Computed values

4H-SiC / HSEsol / calculated direct band gap 4.343 eV [experiment: SiC (3C, F-43m): smallest direct gap = 5.8 eV (X5v-X1c critical point transition, assigned with band calculation, reflectivity)]
HfZrO4 (space group P-4m2), +2% uniaxial strain along [110] / HSE06@PBE / calculated direct band gap 6.213 eV
InHF2 (space group P4/mmm, #123), +3% biaxial strain in the (001) plane, other dimensions held / GW (G0W0 from PBE) / calculated direct band gap 3.920 eV
RbAlO2 (space group Fd-3m), +3% biaxial strain in the (110) plane / HSE06@PBE / calculated direct band gap 4.638 eV